First-principles data

Σ3 (112)[1-10] symmetric tilt grain boundary in fcc Rh by r2SCAN -> shortest Rh-Rh contact 2.59 Å